* gas-phase dissociative electron attachment e⁻ + Si(nPr)(OMe) → Si(OMe) + nPr⁻: PBE0-D3(BJ)//ωB97X-D3(BJ) (remark: not checked against measurements) thermodynamic threshold energy at 0 K 3.04 eV
* dissociative electron attachment to gas-phase BH(OH) forming OH⁻ and BH: ωB97M-V//ωB97X-D3(BJ) (remark: not checked against measurements) thermodynamic threshold energy at 0 K 3.82 eV
* gas-phase dissociative ionization e⁻ + ZrCl4(PMe3) → ZrCl4 + PMe3⁺ + 2 e⁻: ωB97M-V//ωB97X-D3(BJ) (remark: not checked against measurements) thermodynamic threshold energy at 0 K 8.81 eV
* Ru(C2H4)(CO)3⁻ formation from gaseous Ru(C2H4)(CO)4 by electron-induced dipolar dissociation with loss of CO⁺: PBE0-D3(BJ)//ωB97X-D3(BJ) (remark: not checked against measurements) thermodynamic threshold energy at 0 K 13.81 eV